First-principles data

AlGa3Sc2 (Fmmm, #69) was studied in r2SCAN meta-GGA, where its 3p-projected electron count per Al site in the occupied bands equals 2.2 and its occupied Al 3p band center relative to the Fermi level equals -3.64 eV.

Within r2SCAN meta-GGA, Ag3Pd2La3 (Cmcm, #63) is found to have a 5d-projected electron count per La site in the occupied bands of 2.2, an occupied La 5d band center relative to the Fermi level of -2.09 eV, a 4f-projected electron count per La site in the occupied bands of 0.2, an occupied La 4f band center relative to the Fermi level of -2.21 eV, a 4d-projected electron count per Pd site in the occupied bands of 9.3 and an occupied Pd 4d band center relative to the Fermi level of -3.10 eV.

Sn3Nb2Ta4C3 (C2/c, #15) was studied in r2SCAN meta-GGA, where its 5p-projected electron count per Sn site in the occupied bands equals 2.7, its occupied Sn 5p band center relative to the Fermi level equals -3.94 eV, its 2p-projected electron count per C site in the occupied bands equals 3.2 and its occupied C 2p band center relative to the Fermi level equals -5.13 eV.

Within r2SCAN meta-GGA, GaPtEu (Pnma, #62) is found to have a 4s-projected electron count per Ga site in the occupied bands of 1.1, an occupied Ga 4s band center relative to the Fermi level of -6.52 eV, a 4p-projected electron count per Ga site in the occupied bands of 2.0 and an occupied Ga 4p band center relative to the Fermi level of -2.87 eV.